Simulation summary

PBE+D3(BJ) predicts that HfPtS2Se2 (P2/m) (+3.38% shear strain between [001] and [010]) has a mean distance to the nearest neighbour of 2.489 Å, a shortest distance from Hf to its first shell of neighbours of 2.539 Å and a longest distance from Hf to its first shell of neighbours of 2.658 Å. DFT-PBE predicts that NbWCr2N2 (P4/nmm) (+1.5% biaxial strain in the (100) plane, other dimensions held) has a mean distance to the nearest neighbour of 2.082 Å, a shortest distance from N to its first shell of neighbours of 1.993 Å and a longest distance from N to its first shell of neighbours of 2.350 Å.